First-principles data

NiCl₂ bulk [R-3m], etch reaction NiCl2(s) + Hdmae(g) → NiCl(dmae)(g) + HCl(g) (dmae = 2-dimethylaminoethoxide) | r²SCAN+rVV10 | total reaction energy per atom removed: 2.21 eV
amorphous Al₂O₃ film surface carrying 7.2 fluorine atoms per nm², reaction Al* + 3 F* + 2 PMe3(g) → Al vacancy + AlF3(PMe3)2(g) at a top Al atom (originally bonded to 2 O and 2 F), 1.11 nm² cell | rev-vdW-DF2//r²SCAN+rVV10 (remark: not checked against measurements; one patch of a glass that a learned potential made; the surface is metastable, as it has a lower form) | total reaction energy per atom removed: 0.70 eV
(100) crystal plane of beta-phase ZrF₄, as a surface, reaction Zr* + 4 F* + 2 SiI4(g) → Zr vacancy + ZrF2I2(g) + 2 SiFI3(g) at a top Zr atom (originally bonded to 6 F), 1.54 nm² cell | HSE06-D3(BJ)//r²SCAN+rVV10 (remark: r2SCAN+rVV10 missed its lab check on which materials etch) | total reaction energy per atom removed: 2.80 eV
fluorinated β-Ga₂O₃ (010) surface with an F coverage of 11.6 nm⁻², reaction Ga* + 3 F* + 3 H(Me2amd)(g) → Ga vacancy + Ga(Me2amd)3(g) + 3 HF(g) (Me2amd = N,N'-dimethylacetamidinate) at a top Ga atom (originally bonded to 3 F and 2 O), 1.37 nm² cell | r²SCAN+rVV10 (remark: this method missed its lab check on which materials etch; the surface is metastable, as it has a lower form) | total reaction energy per atom removed: 5.04 eV
LaF₃ bulk [P-3c1], etch reaction LaF3(s) + 2 PMe3(g) → LaF3(PMe3)2(g) | RPBE//r²SCAN+rVV10 (remark: only r2SCAN+rVV10 has a lab check's verdict) | total reaction energy per atom removed: 1.45 eV
(11-20) face of alpha-AlF₃, reaction Al* + 3 F* + 3 Sn(acac)2(g) → Al vacancy + Al(acac)3(g) + 3 SnF(acac)(g) at a top Al atom (originally bonded to 5 F), 1.39 nm² cell | ωB97M-V//r²SCAN+rVV10 (remark: r2SCAN+rVV10 missed its lab check on which materials etch) | total reaction energy per atom removed: 2.27 eV
YF₃ bulk [Pnma], etch reaction YF3(s) + 3 HNMe2(g) → Y(NMe2)3(g) + 3 HF(g) | ωB97M-V//r²SCAN+rVV10 (remark: only r2SCAN+rVV10 has a lab check's verdict) | total reaction energy per atom removed: 9.25 eV
β-ZrF₄(100) with one added ZrF₄ unit, reaction Zr* + 4 F* + 3 H(Me2amd)(g) → ZrF(Me2amd)3(g) + 3 HF(g) (Me2amd = N,N'-dimethylacetamidinate) at the added Zr atom (originally bonded to 6 F), 1.54 nm² cell | RPBE//r²SCAN+rVV10 (remark: r2SCAN+rVV10 missed its lab check on which materials etch) | total reaction energy per atom removed: 2.40 eV